Calculated properties

trigonal CoAs$_{2}$O$_{6}$ (#162), (11$\bar{2}$0)-oriented surface, thickness t = 4.8 Å
functional: HISS
remark: not the ground state
net moment: 0.33 μB/atom

monoclinic W$_{2}$LuLaO$_{8}$ (#5)
functional: r2SCAN meta-GGA
volume: 12.7 Å³/atom

trigonal NaKPH (#156)
functional: DFT (PBEsol)
lowest optical phonon at the zone centre (negative if imaginary): 78.92 cm⁻¹

Ta4GaAlC2 (P-6m2), N substituting for C, 1 in 8
functional: r2SCAN meta-GGA
substitution energy: -0.30 eV

A15 V3Au (Pm-3n), Fe substituting for V, 1 in 24
functional: r2SCAN meta-GGA
remark: doubtful
density of states within about 0.4 eV of the Fermi level: 1.037 states/eV per atom
spin polarisation near the Fermi level: 8.05 %
net spin moment of the cell: 12.87 μB
largest spin moment on one atom: 2.811 μB

CaPd2Sn (P63/mmc), neutral Ca vacancy, 32-atom cell, from the pure elements
functional: r²SCAN+rVV10
defect formation energy: 3.28 eV

PdNb$_{3}$, thin (010)-oriented layer, ≈9-Å-thick layer, film plane {110} in the underlying cubic frame, outermost Nb exchanged for V
functional: r2SCAN meta-GGA
remark: doubtful
net moment: 0.50 μB/atom

TiSn3S7Te (P3m1), Cl substituting for S (site 2 of 7), 1 in 21
functional: r²SCAN+D3(BJ)
lattice constant a: 3.658 Å
lattice constant c: 24.15 Å
mean distance from the doped site to its 3 nearest neighbours: 2.734 Å
change in volume per atom: 0.631 %

ScMo2Al4 (I4/mmm), (101) surface, 8.2 Å film
functional: HSE06 hybrid DFT
density of states within about 0.2 eV of the Fermi level: 0.313 states/eV per atom

SrYPt2P2 (P-3m1)
functional: r2SCAN meta-GGA
lattice constant a: 4.116 Å
lattice constant c: 8.376 Å

monoclinic TaHf$_{7}$C$_{6}$N$_{2}$ (#8), Va$_{\mathrm{Hf}}^{×}$ center (site 6 of 7), supercell of 48 atoms
functional: r2SCAN meta-GGA
density of states within about 0.4 eV of the Fermi level: 0.181 states/eV per atom

TiAgZnIn (P4mm)
functional: HSE06 hybrid DFT
remark: doubtful: it includes the strain energy of another functional's geometry
energy of formation: -0.12 eV/atom